Task: estimate the PBEsol on HSE06 geometries result for the F–W complex (FO–WHf) in ordered Hf0.5Zr0.5O2 (space group Pc, no. 7) (polar orthorhombic phase, Hf and Zr in alternate (001) planes, charge -1, spin 1, on the O site with 2 Hf and 1 Zr at a mean 2.11 Å, about C1 symmetry, nucleus: W with 5 O at 2.05 to 2.25 Å, 1 F at 2.32 Å and 1 Zr at 2.81 Å, part of the defect and with the most spin) (remark: transition-metal guests' couplings missed their lab check; the orbital term is left out, and may be large; the isotropic part lacks core polarization).
Answer: anisotropic ¹⁸³W hyperfine coupling constant b (A∥ = a + 2b) 7.88 MHz